Computed values

| Formula | Space group | System | Method | Remark | Result |
|---|---|---|---|---|---|
| cubic nickel disilicide (NiSi2) | Fm-3m | freestanding 1.55-nm-thick (111)-oriented thin film, 15 atomic layers, both faces Si-terminated and cut 0.78 Å above the next Ni layer | r2SCAN | not checked against measurements | energy ΔE above the bulk crystalline phase (T = 0 K) 0.119 eV/atom; excess energy normalized by the nominal surface area at 0 K 1.14 J/m² |
| ferroelectric lithium niobate | R3c | chromium in an interstitial position (Cr_i) | r2SCAN | the guest may have taken a host atom's site | r_min(Cr–O), charge state q = +6 1.69 Å; r_min(Cr–O), charge state q = +5 1.69 Å; r_min(Cr–O), charge state q = +4 1.81 Å; r_min(Cr–O), charge state q = +3 1.98 Å |